{"formula": "ZrRhPdCu", "sg": "No. 47", "xc": "PET-OMat-S (machine-learned potential)", "bulk modulus [GPa]": 169}
{"formula": "TiZn2Si", "sg": "P4/mmm", "xc": "DFT (LDA)", "bulk modulus [GPa]": 141}
{"formula": "ordered Sr₀.₅Ca₀.₅CuGa", "sg": "No. 164", "xc": "DFT-PBEsol", "bulk modulus [GPa]": 53}
{"formula": "VNiPt₂", "sg": "No. 123", "xc": "DFT-PBEsol", "bulk modulus [GPa]": 259}
{"formula": "CuIn₃P₂S₂", "sg": "No. 115", "xc": "HSE12s", "bulk modulus [GPa]": 68}
{"formula": "CaLa₃Pd₂Zn₄", "sg": "No. 5", "xc": "PET-OMAD-S (machine-learned potential)", "bulk modulus [GPa]": 63}
{"formula": "ordered Mg₀.₂₅Hg₀.₇₅S₀.₅Se₀.₂₅Te₀.₂₅", "sg": "No. 8", "xc": "DFT-PBEsol", "bulk modulus [GPa]": 42}
{"formula": "BaY2Se3", "sg": "P-3m1", "xc": "MACE-MPA-0 (machine-learned potential)", "bulk modulus [GPa]": 60}
{"formula": "HfZr₄Zn", "sg": "No. 123", "xc": "DFT-PBEsol", "bulk modulus [GPa]": 102}
{"formula": "In₂AlP₂Bi", "sg": "No. 164", "xc": "PET-MAD-S 1.6 (machine-learned potential)", "bulk modulus [GPa]": 65}
{"formula": "AgTaNb₂W₄", "sg": "No. 12", "xc": "PET-OMat-S (machine-learned potential)", "bulk modulus [GPa]": 222}
{"formula": "Sc2Ru3Sn", "sg": "Cmmm", "xc": "PET-MAD-S 1.6 (machine-learned potential)", "bulk modulus [GPa]": 148}